Compound, Space group, System, Method, Remark, Isotropic ²⁹Si hyperfine coupling a [MHz], Axial ²⁹Si hyperfine coupling b (A∥ = a + 2b) [MHz]
4H-SiC, P63mc, "Ru on Si's site, 4H polytype, charge -1, spin 1/2, on the hexagonal site of Si, about Cs symmetry, nucleus: Si with 4 C at 1.87 to 1.90 Å, 3.09 Å from the atom with the most spin, mean of 2 alike", PBEsol on HSE06 geometries, the isotropic part lacks core polarization, -9.26, -0.71